Computed values

CdMgS3Zn in Imm2, (100)-oriented surface, 7.9 Å thick layer by HSE06 => ionization potential 6.72 eV
AuH2Li in R-3m, (11-20)-oriented surface, 7.8 Å thick layer by optB86b-vdW => ionization potential 5.06 eV
Li2O in Fm-3m, (311) surface, 18.0 Å film by HISS => ionization potential 5.67 eV
BaIn2Te4 in P4/nbm, (101) surface, 13.6 Å film by HSE06 => ionization potential 5.74 eV
ferroelectric orthorhombic HfO2, (110)-oriented surface, 10.9 Å thick layer by LDA => ionization potential 5.89 eV
Pb3Se2Sn2Te3 in R3m, (11-20)-oriented surface, 8.8 Å thick layer by rSCAN => ionization potential 4.71 eV
ordered W0.2Mo0.8S2 in Cm, free-standing 2D crystal, layer number N = 1 by HSE06+D3(BJ) => ionization potential 6.33 eV
Pd2PtSe3Te3 in R3, free-standing 2D crystal, layer number N = 1 by r2SCAN+rVV10 (remark: doubtful) => ionization potential 4.86 eV
InSiTe3 in P-31m, sheet, 3 layers by HSE06+D3 => ionization potential 5.59 eV
I2RbTl in R-3m, (10-10)-oriented surface, 7.2 Å thick layer by r2SCAN => ionization potential 4.66 eV
ordered Sc0.5Al0.5N, (001)-oriented slab, ~8 Å slab cut parallel to {100} of the cubic parent structure, with In occupying the outermost Sc sites by HSE12 => ionization potential 3.61 eV
Ge2O6Zr in P-31m, (10-10)-oriented surface, 12.7 Å thick layer by PBEsol => ionization potential 7.08 eV